According to r2SCAN+rVV10//rev-vdW-DF2, Mo(NH2)F* decomposition to Mo(NH)F* + H* over Mo/N-terminated β-Mo2N(001) (remark: the same calculation in rev-vdW-DF2 missed its lab check; the program warned about an electronic state) has a transition-state energy relative to the adsorbed reactant of 1.14 eV.
At the CCSD(T)//ωB97X-D3(BJ) level, the gas-phase ion-pair formation e⁻ + MoMe3 → MoMe2⁺ + CH3⁻ + e⁻ (remark: not checked against measurements) shows a thermochemical threshold at 0 K of 9.92 eV.
At the HSE06 ΔSCF on r2SCAN+rVV10 geometries level, a C atom (in C2H5S; bonded to 3 H and C) of reacted EtSH (split into C2H5S (on Hf) and H (on O)) on clean m-HfO2(-111) (areal coverage of 0.76 per square nanometer) (remark: not checked against measurements; other products may be lower) shows a C 1s XPS chemical shift from C bound to 3 H and one C in gas-phase CH3CH2SH of -1.03 eV.
According to r²SCAN, N_{i}–Ge_{Al} in AlN (charge 0, atom: Al with 5 N at 1.91 to 2.03 Å, 2.0 Å from the defect) has a QTAIM atomic charge of Al in the ground state of 2.44 e and a Bader charge difference Δq of Al (defective minus pristine crystal) of 0.03 e.
According to PBEsol, zb-GaN:Sc with Sc on 12.5% of cation sites (0 GPa, Ga42Sc6N48 quasirandom supercell, single configuration) (remark: not checked against measurements) has an energy relative to the wurtzite phase of 25.8 meV per formula unit.
According to B3LYP-D4/C-PCM with no outer waters, aqueous C7H5O2⁻ (singlet; ligand, in any protonation state: benzoate) has a maximum harmonic vibrational wavenumber of 3209 1/cm.
According to r2SCAN molecular dynamics, one impact of a neutral 5 eV H atom on Si(100)-(2×1), with one Cl on each dimer atom (incident along the normal, on a line that passes 1.91 Å from Si 1.2 Å below the top and 0.14 Å from Si 2.5 Å below the top, slab at 0 K, depths below the host's highest atom, negative above it) (remark: one trajectory, not a mean) has a change in potential energy ΔU at t = 0.3 fs of -0.04 eV, a change in potential energy ΔU at t = 2.3 fs of -0.01 eV, a change in potential energy ΔU at t = 4.4 fs of 0.01 eV, a change in potential energy ΔU at t = 6.4 fs of -0.04 eV, a change in potential energy ΔU at t = 8.4 fs of -0.15 eV and a change in potential energy ΔU at t = 10.4 fs of -0.27 eV.
According to PBEsol + transition-state theory with r2SCAN vibrations, NiAl (space group Pm-3m) (0.2 at.% excess Al) (remark: the same calculation in r2SCAN missed its lab check on diffusion in compounds; a lower path may exist) has an activation energy for net-transport (not tracer) diffusion of Al at 300 °C of 3.31 eV, a lg D of Al at 100 °C, mass-transport diffusivity rather than tracer diffusivity, D in cm² s⁻¹ of -45.8, a lg D of Al at 300 °C, mass-transport diffusivity rather than tracer diffusivity, D in cm² s⁻¹ of -30.7 and a lg D of Al at 400 °C, mass-transport diffusivity rather than tracer diffusivity, D in cm² s⁻¹ of -26.3.